According to harmonic transition-state theory on rev-vdW-DF2, the reaction Si(CH3)(OC(CF3)(CHC(CF3)(O)))* → hfac* + SiCH3* on Ir(111) (hfac: hexafluoroacetylacetonate) (remark: this method missed its lab check on barriers) has a log10(k_f/s⁻¹) at 200 °C of 7.1, a log10(k_f/s⁻¹) at 300 °C of 8.2, a log10(k_f/s⁻¹) at 400 °C of 9.0 and a log10 of the backward rate constant in site⁻¹ s⁻¹ at 300 °C and unit coverages of 10.3. At the CCSD(T)//ωB97X-D3(BJ) level, the abstraction reaction SnCl2 + H → SnCl + HCl in the gas phase shows a H(products) − H(reactants) at 298 K of -33.9 kJ/mol. According to LAK on r2SCAN geometries, a Ga atom (neighbours O at 1.83, 1.85, 1.86 and 1.92 Å; nearest metal Zn at 2.93 Å; 6.03 Å from the defect) at an O vacancy holding one H (charge 0; as H on metal; the missing O was bonded to 3 Ga; nearest metals Ga at 1.8 Å, Ga at 1.9 Å, Ga at 2.3 Å, Zn at 3.1 Å and Zn at 3.2 Å) in amorphous GaZnO_x (Ga/Zn = 1/1) (remark: a learned potential made the glass; this form is never the stable one in HSE06) has a s-orbital spin population in the atom's PAW sphere of -0.001 electrons, an α minus β p-electron population in the atom's PAW sphere of -0.002 electrons and an atomic d spin population ρ_d within the PAW radius of 0.000 electrons. At the PBEsol + Boltzmann transport with a constant mean free path level, Heusler AlZrPd2 [Fm-3m] (relaxed using the r2SCAN functional) (remark: not checked against measurements; the lattice has imaginary phonons at 295 K in one or more functionals) shows a Δρ_⊥/ρ_0 (orbital, averaged over three axes, Bλ = 100 T·nm) of 1.5 %, a Δρ_⊥/ρ_0 (orbital, averaged over three axes, Bλ = 1000 T·nm) of 43 %, an orbital contribution to the longitudinal magnetoresistance at Bλ = 100 T nm, averaged over x, y and z of 0.98 % and an orbital contribution to the longitudinal magnetoresistance at Bλ = 1000 T nm, averaged over x, y and z of 15 %. According to LC-ωPBE-D3(BJ)/SMD//B3LYP-D4, the aqueous cleavage of the Si-N bond of Si(NH2)2F-NH2 (a cluster model of silicon nitride) by H3PO4 (3 further explicit waters, etchant at 1 mol/L, associative path) (remark: this method missed its lab check; ωB97M-V's Si-N barriers are far below those from measured etch rates) has a maximum Gibbs energy rise from the reactants or any minimum to a later transition state at 25 °C of 49.7 kJ/mol and a decadic logarithm of the Eyring–Polanyi rate per bond in s⁻¹ at 25 °C with etchant at 1 mol dm⁻³ of 4.1. According to B3LYP-D4/C-PCM with 12 explicit outer waters, aqueous C5H10NO2⁺ (singlet, protonated at amine N and carboxyl O; ligand, in any protonation state: L-prolinate) has an average number of hydrogen bonds donated to outer-sphere water molecules of 2.7 and an average number of hydrogen bonds accepted from outer-sphere water molecules of 1.7. According to rev-vdW-DF2, an ordered monolayer of the phosphonic acid C4H11O3P (R-PO(OH)2 → RPO3H* + H*, R = butyl, H* on a surface anion) on bare monoclinic WO3(001) (1.84 molecules per nm², 1 per cell) (remark: not checked against measurements; protons moved, so the layer isn't quite the equation's product) has a monolayer formation energy per molecule from the uncoated substrate and the vapor (negative values favorable) of -2.36 eV and a SAM formation energy per area vs the unfunctionalized surface and gas-phase precursor (favorable when negative) of -4.4 eV/nm². At the r2SCAN with half a core hole level, an O atom (neighbours Ga at 1.87 Å (which has 4 O), Ga at 1.91 Å (5 O), In at 2.14 Å (4 O); 3.65 Å from the defect) at an O vacancy (charge 0; the missing O was bonded to 2 In and 2 Zn; nearest metals In at 2.1 Å, In at 2.1 Å, Zn at 2.5 Å, Zn at 2.6 Å and Ga at 3.7 Å) in amorphous InGaZnO4 of low density (5.24 g/cm³) (1 eV broadening, energy scale calibrated to ZnO's measured peak) (remark: not checked against measurements; a learned potential made the glass; includes a lasting rearrangement of the glass) shows a X-ray absorption cross-section σ at O K-edge peak 1 of 2 of 1.45 Mb and a maximum cross-section σ_max of O K-edge absorption peak 2 of 2 of 1.00 Mb. According to DFT (r2SCAN), Ag on Hf's site in monoclinic HfO2 [P21/c] (net spin 0 μB at charge -1 and 1 μB at charge -2) (remark: such barriers missed their lab check, and real ones can be far lower) has a classical barrier for electron capture at charge state -1 (configuration-coordinate diagram) of 0.97 eV and a Marcus barrier height for electron trapping at the defect with charge -1 of 0.97 eV. At the ωB97M-V//ωB97X-D3(BJ) level, the gas-phase dissociation WCpH2⁺ → WH2 + Cp⁺ (remark: not checked against measurements) shows a dissociation energy (T = 0 K) of 5.78 eV. At the DFT (r2SCAN) level, the clean, flat (100) facet of MnP-structured NiSi with Si termination ((Si) subsurface layer 0.73 Å below the top layer as cut, p(1×1) cell) (remark: not checked against measurements) shows an electron interband reflection coefficient of 0.25. According to DFT (r2SCAN), F solute at the CSL-matched Ir(111)‖Ti(0001) interface (one solute atom per 1.02 nm², with Ti strained 2.7% and 2.7% to fit a 16:13 surface-cell match at 13.9° rotation) (remark: not checked against measurements; an idealized interface, with no sites tried inside the Ti; the interface's composition is only metastable; a lower structure may exist; a lower, rearranged form isn't counted; the conductor would break within itself first) has a free-surface segregation energy of a solute from a substitutional site in bulk Ir to the Ir fracture surface (negative if bound) of -4.33 eV. At the TASK on r2SCAN geometries level, GaAs (space group F-43m) doped with 6.9×10²⁰ cm⁻³ Si occupying 3.12% of the Ga sublattice (neutral dopants in a periodic supercell, undoped r2SCAN lattice parameters, without SOC) (remark: not checked against measurements) shows an energy separation of the L valley from the lowest conduction band minimum in the undoped crystal of 0.337 eV and a conduction valley shift (E_L − E_c)_doped − (E_L − E_c)_undoped of 0.014 eV. At the r2SCAN+rVV10 level, the reaction O-H* + SiMe2(NMe2)2 → O-SiMe2(NMe2)* + HNMe2 (first ligand exchange) on OH-covered a-SiO2 with 4.1 OH nm⁻² (1.45 nm² supercell) (remark: one patch of a glass that a learned potential made; the saddle covers only a later part of the step) shows a zero-point correction to the activation barrier, from the start of the path of 0.05 eV and a change in the transition-state energy on including ZPE, versus separated reactants of 0.03 eV. According to rev-vdW-DF2, IrCl(CO)2 on the Al/Ir-terminated (110) surface of IrAl (remark: this method missed its lab check) has an E_form (ref. Ir(s), CH4(g), H2O(g), HCl(g), H2(g)) of 1.95 eV. At the r2SCAN + T-matrix and Boltzmann transport level, As on P's site in zinc-blende AlP [F-43m] (neutral) (remark: this method missed its lab check) shows a κ_ph (T = 300 K, n_def = 1 × 10¹⁷ cm⁻³) of 106 W/(m·K), a lattice thermal conductivity at 300 K for a defect concentration of 1 × 10¹⁸ cm⁻³ of 105 W/(m·K), a lattice thermal conductivity at 300 K for a defect concentration of 1 × 10¹⁹ cm⁻³ of 96.3 W/(m·K), a lattice thermal conductivity (LTC) with 1 × 10^20 defects/cm^3 at T = 300 K of 62.6 W/(m·K) and a lattice thermal conductivity at 300 K for a defect concentration of 1 × 10²¹ cm⁻³ of 25.1 W/(m·K).